First-principles data

MgCdHgTe3 (Cm), (010) surface, 6.9 Å film by HSE -> ionisation energy 5.76 eV